Computed values

## Hf2S (space group P63/mmc, No. 194), lanthanum incorporated on the hafnium sublattice, 1 in 16
HISS results
density of states within about 0.4 eV of the Fermi level: 0.247 states/eV per atom

## CrNi4Zr (space group F-43m, No. 216)
r2SCAN results
remark: not the ground state
density of states within about 0.4 eV of the Fermi level: 0.842 states/eV per atom
spin polarisation near the Fermi level: -9.28 %
largest spin moment on one atom: 3.640 μB

## Cs3PtO4 (space group I4/mmm), F substituting for O, 1 in 16
LDA results
density of states within about 0.4 eV of the Fermi level: 0.880 states/eV per atom

## mitrofanovite Pt3Te4, iodine incorporated on the tellurium sublattice (site 1 of 2), 1 in 16
HSE06 results
density of states within about 0.4 eV of the Fermi level: 0.280 states/eV per atom

## TaSnS3Se (space group P3m1)
r²SCAN+D3(BJ) results
density of states within about 0.4 eV of the Fermi level: 0.283 states/eV per atom

## HfNbTe4 (space group P-3m1), Ta substituting for Nb, 1 in 4
rev-vdW-DF2 results
density of states within about 0.4 eV of the Fermi level: 0.457 states/eV per atom

## TaZn (space group P4/nmm, No. 129)
r²SCAN+D3(BJ)+SOC results
density of states within about 0.4 eV of the Fermi level: 0.758 states/eV per atom

## CHfNZr (space group P3m1, No. 156), neutral hafnium antisite on the zirconium site (site 2 of 3), 36-atom cell
PBEsol results
density of states within about 0.4 eV of the Fermi level: 0.230 states/eV per atom